Computed values

Within r²SCAN, CuFe2Rh3S8 [R3m] is found to have a one-dimensional r.m.s. amplitude of vibration of copper atoms at 298 K of 0.093 angstrom, a one-dimensional r.m.s. amplitude of vibration of iron atoms at 298 K of 0.088 angstrom, a one-dimensional r.m.s. amplitude of vibration of rhodium atoms at 298 K of 0.067 angstrom and a one-dimensional r.m.s. amplitude of vibration of sulfur atoms at 298 K of 0.077 angstrom. Within r²SCAN, Y₃NS₃ [#62] (at 300 K) is found to have a median phonon MFP for thermal transport of 21 nm, a median phonon group velocity (heat-carrying modes) of 2.5 km s⁻¹ and a median heat-carrier lifetime of 7.5 ps. Within r²SCAN, BaZn2(AsO4)2 [R-3] (at 600 K) is found to have a phonon frequency below which 50% of the heat is carried for a grain size of 100 nm of 54 cm⁻¹ and a phonon frequency below which 90% of the heat is carried for a grain size of 100 nm of 245 cm⁻¹. ordered FeSe₀.₅S₀.₅ [#99] was studied in r2SCAN+rVV10, where its mean on-site interatomic force constant (IFC) for Fe equals 151 N/m, its mean on-site interatomic force constant (IFC) for Se equals 138 N/m and its mean on-site interatomic force constant (IFC) for S equals 143 N/m. Within HSE06 with spin–orbit coupling, SrLa4ON4 [I4/m] is found to have a n_i(900 K) of 6.6e+16 cm^-3. Within r2SCAN with spin–orbit coupling, bismuth oxysulfide (Bi₂O₂S) [#58] (remark: The undoped crystal's own electrons and holes change the coefficient by 10 μV/K or more up to 10¹⁸ per cm³ at 900 K, and the second set's often at heavier doping and lower temperature too. Those values hang on the gap, and on giving electrons and holes the same relaxation time. r2SCAN usually makes a gap too narrow. HSE06 gives these bands a gap of 1.25 eV) is found to have a n_i(600 K) of 8.1e+15 cm^-3 and a n_i(900 K) of 3.3e+17 cm^-3. Within HSE06, SiNF [#31] is found to have a high-frequency relative permittivity of 2.80, a real part of the refractive index of 1.67, a linear birefringence of 0.191, a R (below E_g) of 0.063 and an electronic polarizability of 3.01 Å³ per formula unit. Within r2SCAN+rVV10, Ba₃MnUS₆ [#167] (at 600 K) is found to have a cubic anharmonicity of the forces at classical thermal amplitudes as a percentage of the harmonic term of 25, a percent 4-phonon contribution to τ⁻¹ of heat-carrying phonons of 7 and a percentage contribution of tunneling to thermal conductivity of 22. TbNiIn2 [Cmcm] was studied in r²SCAN, where its In rms displacement from equilibrium along a, ⟨u_a²⟩^(1/2), at 298 K equals 0.088 angstrom, its √⟨u_b²⟩ of In at 298 K equals 0.089 angstrom and its 298 K rms displacement ⟨u_c²⟩^(1/2) of indium atoms equals 0.079 angstrom. weberite-type Y₃TaO₇ [#20] (at 300 K) was studied in r²SCAN, where its cubic anharmonicity of the forces at classical thermal amplitudes as a percentage of the harmonic term equals 14, its percent 4-phonon contribution to τ⁻¹ of heat-carrying phonons equals 18 and its percentage contribution of tunneling to thermal conductivity equals 26. Within r²SCAN, scheelite-type lutetium orthovanadate (at 300 K) is found to have a κ_L,a of 6.7 W/m-K, a lattice thermal conductivity κ_l in the b direction of 6.7 W/m-K and a κ_L,c of 5.4 W/m-K. In the lab, LuVO4 (I41/amd) shows a thermal conductivity of 7.5 W/(m K) (single crystal, along a, undoped, approximate literature average). In the lab, LuVO4 (zircon type, I41/amd) shows a thermal conductivity of 9.77 W/(m K) (along c). Within HSE06 with spin–orbit coupling, electrons in Ca₃AlN₃ [#14] is found to have a Seebeck coefficient at 600 K and a carrier concentration of 1e+18 cm⁻³ of -456 uV/K, a Seebeck coefficient at 600 K and a carrier concentration of 1e+19 cm⁻³ of -263 uV/K, a Seebeck coefficient at 600 K and a carrier concentration of 1e+20 cm⁻³ of -96 uV/K and a Seebeck coefficient at 600 K and a carrier concentration of 1e+21 cm⁻³ of -76 uV/K.